| Compound | Symmetry | Case | Theory | Remark | Result |
|---|---|---|---|---|---|
| 4H-SiC | - | vacancy on the Si sublattice adjacent to substitutional P on the C site (VSi–PC) | HSE06 | P_C–v_Si can rearrange into a lower defect | total magnetic moment in charge state -2 1 Bohr magnetons; total magnetic moment in charge state -3 0 Bohr magnetons |
| tetragonal Ti8N5 | No. 115 | (101) face, outermost layer 2 Ti, subsurface Ti2N2 and, on the other side, outermost layer Ti2N, subsurface Ti2N2 | r²SCAN | - | average surface energy 2.50 J/m²; tensile surface stress averaged over both faces and all in-plane directions 1.1 N/m |
| tetragonal Ti2CrRh | No. 123 | (110) face, outermost layer Ti2CrRh, subsurface Ti2CrRh | r²SCAN | - | WF 4.33 eV |
| baddeleyite (ZrO2) | - | substitutional N on the O site adjacent to substitutional Cl on the O site (NO–ClO) | HSE06 | Cl_O–N_O(+6) may not be converged | total magnetic moment in charge state +6 0 Bohr magnetons |